Computed values

ZnNa₂SiTe₄ in I4̄; DFT (PBEsol); wavenumber of the lowest-lying optical phonon at the Brillouin zone centre (negative if imaginary): 27.45 cm-1; direction-averaged optical dielectric constant: 6.845; polarization-averaged long-wavelength refractive index: 2.616; birefringence n_∥ − n_⊥ relative to the optic axis: -0.033
Ga₂NP in P3m1, +2.4% biaxial strain parallel to (101̄0), zero out-of-plane strain; r2SCAN meta-GGA (remark: doubtful: the average over energy may be far from the value at the Fermi level itself, and can even change the other way); N(E) within ~0.2 eV of E_F: 0.068 states/eV per atom